Computed values

At the LDA level, YHfRuIr (space group #139) (remark: doubtful: it includes the strain energy of another functional's geometry) shows an energy of mixing from YHfIr2 and YHfRu2 in the P4/mmm structure of -32.72 meV/atom.